With r2SCAN, we obtain for orthorhombic Mg3TaRh4 (Pmmm) a formation energy of -0.63 eV/atom.